At the DFT (r2SCAN) level, ordered Pb3Sn2S3Te1.5Se0.5 (space group Cm, monoclinic) (remark: doubtful: the gap is so narrow that the bands may be inverted) shows a hole eff. mass (directional harmonic avg.) of 0.083 m_0.